Computed values

At the DD-RSH-CAM level, substitutional Zr on the Mg site in ordered Mg$_{0.75}$Cd$_{0.25}$Te (P$\bar{4}$3m) (an ordered alloy) shows a PL FWHM (300 K, electron capture, initial charge +2) of 0.29 eV.